## O4 Sr1 Te1 in C2/c, (001)-oriented surface, slab thickness = 6.2 Å
N12 results
ionization energy: 6.00 eV

## C2 Cs1 N5 in C2/c, (001)-oriented surface, slab thickness = 12.0 Å
r²SCAN results
ionization energy: 6.84 eV

## GaI2 in C2, (100) surface, 20.6 Å film
HSE12s results
ionization energy: 7.01 eV

## Cd1 N2 Si1 in Pna2<sub>1</sub>, (010)-oriented surface, slab thickness = 10.0 Å
HSE results
ionization energy: 6.19 eV

## Cd1 Mg1 S2 in P-4m2, (100)-oriented surface, slab thickness = 10.2 Å
HSE results
ionization energy: 6.67 eV

## Ag2 Cd1 S3 Se1 Si1 in Cm, (010)-oriented surface, slab thickness = 7.8 Å
WC results
ionization energy: 5.86 eV

## monoclinic Ba<sub>2</sub>BiSbO<sub>6</sub>, (010)-oriented surface, slab thickness = 12.0 Å
BEEF-vdW results
ionization energy: 5.39 eV

## Ba2 Ca1 S3 in Immm, (100)-oriented surface, slab thickness = 6.4 Å
HSE results
ionization energy: 4.08 eV

## Ba4 Br1 H1 N2 in R-3m, (11-20)-oriented surface, slab thickness = 8.0 Å
HSE results
ionization energy: 2.66 eV

## Sn2GeSi in P21/m, (010) surface, 8.6 Å film, hydrogen-capped
GGA-PBEsol results
ionization energy: 4.55 eV

## wurtsalt ZnZrN<sub>2</sub>, (11-20)-oriented surface, slab thickness = 4.9 Å
HSE results
ionization energy: 4.65 eV

## Cd1 Pb2 Se4 Sn1 in R3m, (11-20)-oriented surface, slab thickness = 8.4 Å
r²SCAN results
ionization energy: 4.81 eV